Computed values

RPA@r2SCAN gives cubic Na4HF3 (Pm-3m, No. 221) a formation energy from the elements of -2.30 eV/atom.